First-principles data

[rev-vdW-DF2//r2SCAN+rVV10] non-crystalline SiO2 bearing 4.1 surface OH groups per nm², reaction O-H* + (O)2Zr(NEtMe)2* → (O)3Zr(NEtMe)* + HNEtMe (later ligand exchange; following O-H* + Zr(NEtMe)4 → O-Zr(NEtMe)3* + HNEtMe and then O-H* + O-Zr(NEtMe)3* → (O)2Zr(NEtMe)2* + HNEtMe; the grafted Zr is bonded to two O of the surface), lateral cell size 1.45 nm² (remark: not checked against measurements; one patch of a glass that a learned potential made): E_rxn to the separated products, at the best site found = 0.18 eV
[rev-vdW-DF2] hydroxylated m-HfO2(-111) (2.3 terminal OH and 2.3 μ-OH per nm²), band of the bend of OH bonded to two Hf (the highest in wavenumber of 4 such; one mode per cell) at the reacting site after the step O-H* + Si(nPr)Cl3 → O-Si(nPr)Cl2* + HCl, A_cell = 1.3 nm² (remark: such values missed their lab check in r2SCAN+rVV10; the product may have lower forms): ω_harm = 1029 cm^-1
[PBEsol + Landauer transport] Σ85 (760)[001] symmetric tilt grain boundary in fcc Rh (remark: the same calculation in r2SCAN missed its lab check; a lower structure may exist; may depend on the cell's size): area-specific resistance = 0.116 fΩ m², average reflection probability R = 21.2 %, Landauer conductance per unit area = 1.819 ×10¹⁵ S/m²
[HSE06] theta-Al2O3, vacancy–H defect pair (V(Al)–H(i)), charge 0, spin 1, on the Al site with 4 O at a mean 1.77 Å, about C1 symmetry, nucleus: Al with 4 O at 1.75 to 1.80 Å, 3.4 Å from the atom with the most spin (remark: the isotropic part lacks core polarization): ²⁷Al principal hyperfine constant Aii (smallest in magnitude) = -7.32 MHz, intermediate-magnitude principal value of the ²⁷Al hyperfine tensor = -7.95 MHz, principal ²⁷Al hyperfine coupling of largest magnitude = -8.61 MHz